Simulation summary

ωB97M-V//ωB97X-D3(BJ) gives gaseous MnH(CO)2 (name: dicarbonylhydridomanganese) (remark: not checked against measurements; a ground state's spin is unsure) an IE_v of 7.19 eV and an IE_ad of 6.63 eV.

PBE0-D3(BJ)//ωB97X-D3(BJ) predicts that gaseous CaCl (name: calcium monochloride) (remark: not checked against measurements) has an IE_v of 6.05 eV, an IE_ad of 5.98 eV, an electron affinity at the fixed neutral geometry of 1.09 eV, an EA (adiabatic) of 1.14 eV and a vertical detachment energy of the anion of 1.17 eV.

ωB97M-V//ωB97X-D3(BJ) predicts that gaseous AlH2(SiMe3) (name: dihydrido(trimethylsilyl)aluminium) (remark: not checked against measurements) has an IE_v of 8.80 eV, an IE_ad of 7.95 eV, an electron affinity at the fixed neutral geometry of 0.32 eV, an EA (adiabatic) of 0.55 eV and a vertical detachment energy of the anion of 1.10 eV.

CCSD(T)//ωB97X-D3(BJ) gives gaseous CF3CN (name: trifluoroacetonitrile) an IE_v of 14.34 eV, an IE_ad of 13.78 eV and an EA (adiabatic) of 0.01 eV.

ωB97M-V//ωB97X-D3(BJ) predicts that gaseous IrF5 (name: iridium pentafluoride) (remark: not checked against measurements; includes a large, rough spin-orbit shift) has an IE_v of 12.57 eV and an IE_ad of 12.27 eV.

CCSD(T)//ωB97X-D3(BJ) predicts that gaseous IrBr(CO)2 (name: bromodicarbonyliridium) (remark: not checked against measurements) has an IE_v of 9.56 eV, an IE_ad of 9.36 eV, an electron affinity at the fixed neutral geometry of 1.65 eV, an EA (adiabatic) of 2.15 eV and a vertical detachment energy of the anion of 2.64 eV.

ωB97M-V//ωB97X-D3(BJ) predicts that gaseous ZnMePh (name: methyl(phenyl)zinc) (remark: not checked against measurements) has an IE_v of 8.89 eV and an IE_ad of 8.59 eV.

PBE0-D3(BJ)//ωB97X-D3(BJ) gives gaseous AuCl2 (name: gold dichloride) (remark: not checked against measurements) an IE_v of 10.71 eV, an electron affinity at the fixed neutral geometry of 4.16 eV, an EA (adiabatic) of 4.24 eV and a vertical detachment energy of the anion of 4.43 eV.